Computed values

IrCoGa2 in P4/mmm, (110) surface, 6.3 Å film / HSE06 / density of states within about 0.2 eV of the Fermi level 0.379 states/eV per atom / spin polarisation near the Fermi level -9.81 % / largest spin moment on one atom 1.872 μB
Ga₂AuAgZrMg₂ in P2/m / PBEsol / volume 18.6 Å³/atom
β-cristobalite SiO₂ in I4̄2d / AM05 / computed widest gap near the Fermi level 5.948 eV / computed gap between filled and empty levels 5.948 eV; vs expt.: SiO2 (phase not stated): band gap 9.0 eV (300 K)
(112̄0) B₄P₂AsSb surface in R3m, 6.7-Å-thick slab / HSE06 / electron affinity 4.57 eV